When CaCuSn3 (Cmmm) is calculated with r2SCAN meta-GGA, the width of hyperbolic range is 0.00 eV and the mean interband ε2 from 800 to 2500 nm is 34.

We ran r2SCAN meta-GGA on monoclinic AgMg8Pt2 (C2/m) and found that its width of hyperbolic range is 0.00 eV and its mean interband ε2 from 800 to 2500 nm is 50.

We ran r2SCAN meta-GGA on U3Si (I4/mcm) and found that its width of hyperbolic range is 0.00 eV and its mean interband ε2 from 800 to 2500 nm is 85.

When hexagonal Ge2SiTi6 (P-62m) is calculated with r2SCAN meta-GGA, the width of hyperbolic range is 0.00 eV and the mean interband ε2 from 800 to 2500 nm is 37.

We ran r2SCAN meta-GGA on TaNbB4 (Immm) and found that its width of hyperbolic range is 0.00 eV and its mean interband ε2 from 800 to 2500 nm is 30.

When Cu2Au4GaSb (R-3m) is calculated with r2SCAN meta-GGA, the width of hyperbolic range is 0.00 eV and the mean interband ε2 from 800 to 2500 nm is 58.

When tetragonal AgHfY2 (P4/mmm) is calculated with r2SCAN meta-GGA, the width of hyperbolic range is 0.00 eV and the mean interband ε2 from 800 to 2500 nm is 34.

When tetragonal Bi3Ca4La2O2 (I4/mmm) is calculated with r2SCAN+rVV10, the width of hyperbolic range is 0.46 eV and the mean interband ε2 from 800 to 2500 nm is 0.93.